Simulation summary

Y6Al2C (space group Fm-3m), (111) surface, 22.1 Å film; r²SCAN; surface energy σ 1.1 J/m2
Rh₂Ca₂Sb (space group C2/c), (010) facet, 11.3 Å thick film; HSE (remark: doubtful: it includes the strain energy of another functional's geometry); surface energy σ 1.1 J/m2
Y2Ni2Sn (space group Immm), (010) surface, 11.1 Å film; HSE (remark: doubtful: it includes the strain energy of another functional's geometry); surface energy σ 1.3 J/m2
GaIr₃Sc₂ (space group P3̄m1), (101̄0) facet, 3.8 Å thick film; GGA-PBEsol; surface energy σ 2.2 J/m2
AlHfC₂ (space group P4/mmm), (110) facet, 13.5 Å thick film; r²SCAN; surface energy σ 1.3 J/m2
La2PdO2 (space group I4/mmm), (100) surface, 9.9 Å film; MACE-MPA-0 (machine-learned potential); surface energy σ 0.7 J/m2
SnGaBaH (space group P3m1), (112̄0) facet, 11.3 Å thick film; GGA-PBEsol; surface energy σ 0.7 J/m2
Rh5Cu (space group P4/mmm), (101) surface, 10.4 Å film; DFT-LDA (remark: doubtful: it includes the strain energy of another functional's geometry); surface energy σ 2.8 J/m2
W6Mo (space group I4/mmm), (001) surface, 11.0 Å film; WC (remark: doubtful: it includes the strain energy of another functional's geometry); surface energy σ 4.4 J/m2
AuMg₂Ba (space group R3m), (112̄0) facet, 9.6 Å thick film; PET-OMAD-S (machine-learned potential); surface energy σ 0.5 J/m2
NbMnIrAl (space group F-43m), (110) surface, 10.7 Å film; GGA-PBEsol; surface energy σ 2.5 J/m2
Mn3Pt2Ni5 (space group Pmmm), (110) surface, 6.3 Å film; MACE-MPA-0 (machine-learned potential); surface energy σ 1.6 J/m2